DFT results

## MgHgO2 (C2/c), (001) surface, 8.0 Å film
hybrid DFT (HSE06) results
calculated band gap: 3.73 eV

## Mg2VIn3S8 (R-3m), neutral Cu interstitial, 28-atom cell, from the pure elements
DFT (PBEsol) results
formation energy: 0.30 eV

## Rb2NaRhF6 (Fm-3m), (110) face, t_film = 9.0 Å
HISS results
ionization potential: 7.60 eV

## BaNi3 (P6_3/mmc)
hybrid DFT (HSE06) results
density of states within about 0.2 eV of the Fermi level: 0.552 states/eV per atom